{"compound": "IrScSb", "space_group": "F-43m", "method": "r²SCAN+rVV10", "bulk modulus [GPa]": 140}